First-principles data

DFT-PBE predicts that Yb3SbN (Pm-3m) has a volume of 22.0 Å³ per atom.
PBEsol+DMFT at 600 K with a fixed double counting, paramagnetic gives CaCoH3 (Pm-3m) (double counting: fixed, kelvin: 600) a paramagnet's gap by DMFT of 0.0 eV, a mass enhancement by DMFT of 2.7, an electronic heat capacity coefficient γ by DMFT, per formula unit of 9.9 mJ/(mol K²), a paramagnet's largest lasting local moment along one axis by DMFT of 0.7 μB and a largest instantaneous local moment along one axis by DMFT of 1.40 μB.
DFT (r2SCAN) gives EuIr₂ (P6₃/mmc, #194) a calculated band gap of 0.00 eV. In experiments on EuIr2 (Fd-3m), the band gap is 0 eV (a metal, no gap).
DFT (r2SCAN) predicts that NaBiSI₂ (Cmcm, #63) has a calculated band gap of 1.19 eV.
DFT (r2SCAN) gives Li₂Ag₂SiSe₄ (Pban, #50) an energy of formation of -0.67 eV per atom.
DFT (r2SCAN) gives Y₈Co₂Zn₇ (P2/m, #10) a net moment of 0.07 μB per atom.
DFT-PBE gives K2MnSe2 (Ibam) a density of 3.18 g/cm³, an energy above competing phases of -35 meV/atom and a cohesive energy of 3.16 eV/atom.
an optimally tuned hybrid with spin-orbit coupling predicts that tetragonal BiOBr (P4/nmm, #129) has a calculated band gap of 3.42 eV. When it is measured, the optical gap is 2.72 eV (powder, Kubelka-Munk plot, indirect (exponent 1/2), UV-vis diffuse reflectance).
hybrid DFT (HSE06) gives ZnBe₅N₄ (P3̄m1, #164) a calculated least direct gap of 1.92 eV.
DFT (r2SCAN) predicts that LuPb₂ (Cmcm, #63) has a net moment of 0.00 μB per atom.
DFT (r2SCAN) gives CeCrO₂N (Pnma, #62) a density of 7.01 g/cm³, an energy above competing phases of 136 meV/atom and a cohesive energy of 6.03 eV/atom.
DFT (r2SCAN) predicts that Li₂Ag₂O₃ (I4̄m2, #119) has a density of 5.59 g/cm³ and a states at Fermi level of 0.26 per eV per atom.
HSEsol gives AgInBr₂ (Cmcm, #63) a volume of 30.7 Å³ per atom.
DFT (r2SCAN) predicts that MgPtSi (Pnma, #62) has an energy of formation of -0.77 eV per atom.
r2SCAN+rVV10 fit to orders, mean field predicts that Rb₂CrI₂Cl₂ (Cmce, #64) has a mean-field Curie temperature by the fit to orders of 369 K.
r2SCAN+rVV10 predicts that Pb2HgCl6 (P-6) has an energy of formation of -1.21 eV per atom.